{"compound": "cubic Cu", "space_group": "Fm3̄m", "system": "decohesion at a (111) layer of interstitial helium atoms, 4.52 He per nm² or 1 per 4 primitive cells of the plane, neutral cell, cut between atomic planes 2.06 Å apart", "method": "PBEsol on rescaled r2SCAN geometries", "remark": "not checked against measurements; the guests' form in the crystal is probably only metastable", "W_sep(with He) − W_sep(pure) per He atom for rigid cleavage [eV]": -2.38, "critical stress σc for rigid cleavage, estimated at the r²SCAN peak-stress opening [GPa]": 9.82, "estimated change in peak cohesive stress (σ_max − σ_max,pure)/σ_max,pure at the r2SCAN peak-traction opening [%]": -58.6}